Si(110):H (1 H per top Si), etch step (*Si)(*SiH)2SiH + H2O(g) + H2O(g) → (*Si)(*SiH)2Si(OH) + H2(g) + H2O(g) (H2O replacing H, with a second H2O as the proton's relay), cell area 1.25 nm² / r2SCAN+rVV10 / lower limit on the imaginary-mode frequency νi at the saddle point: 932 cm-1
OH-terminated a-SiO₂, 4.1 OH/nm², etch step (*O)3SiF + HF(g) + HF(g) → (*O)2SiF2 + *OH + HF(g) (HF breaking the Si-O back bond, with a second HF as the proton's relay), one Si at the site coordinated before the step to F at 1.59 Å and O at 1.60, 1.62 and 1.63 Å, 1.45 nm² simulation cell / r2SCAN+rVV10 (remark: one patch of a glass that a learned potential made; one site of one small amorphous model; the reference surface relaxed to a lower form; the surface is metastable, as it has a lower form) / lower bound on the imaginary frequency of the first-order saddle point: 695 cm-1